Calculated properties

When the etch step (*O)SiF3 + HF(g) + NH3(g) → *OH + NH3(g) + SiF4(g) (HF breaking the last Si-O back bond, with NH3 as the proton's relay; once the site has reacted with 2 HF) on hydroxylated α-cristobalite SiO₂(101) surface with a single-silanol density of 4.9 OH/nm² (simulation cell with a 1.63 nm² cross-section parallel to the surface) is calculated with RPBE//r2SCAN+rVV10 (remark: not checked against measurements; a proton is already shared or passed in the adsorbed state), the initial-state coadsorption energy E_coads for both molecules (negative values indicate binding) is -0.85 eV.